Experimentally, ZnS (phase not stated) has a formation enthalpy of -48.5 kcal/mol (298 K). PBE predicts that 4H-zinc sulphide (relaxed from P63mc polymorph 2) has an enthalpy of formation of -0.82 eV/atom.